First-principles data

formula & space group & case & theory & result \\
\hline
Ag₅Au₃S₄ & P1, #1 & - & r2SCAN & E_form -0.11 eV per atom \\
double perovskite Sr₂NiUO₆ (111) surface & - & - & r²SCAN+U & surface energy γ 1.09 J m-2 \\
Y₄S₅ & I4/m, #87 & wavelength: 633, thickness: 10 & r²SCAN, from the optical spectrum & Drude plasma energy ħω_p 4.27 eV \\
Li₂Ba₃Pb₅ & P4/mbm, #127 & - & r2SCAN & E_form -0.61 eV per atom \\
Mg₂CdTeSe₂ & Cmc2₁, #36 & - & B3LYP & high-frequency dielectric constant 5.06; lowest optical phonon frequency ω_opt(Γ) 45 cm⁻¹; max. Gamma-point phonon frequency (incl. LO/TO splitting) 304 cm⁻¹ \\
Zn₃O(SO₄)₂ (zinc oxysulfate) & P2₁/m, #11 & - & r2SCAN & ρ 3.89 g/cc; energy relative to competing phases 6 meV per atom; cohesion energy 4.13 eV per atom \\
Ra₃GaSbO₇ & I4mm, #107 & - & r2SCAN & V/N 16.0 Å^3/atom \\
AgSc₅S₈ & F-43m, #216 & - & TASK & calculated Eg^dir − Eg (TASK) 0.00 eV \\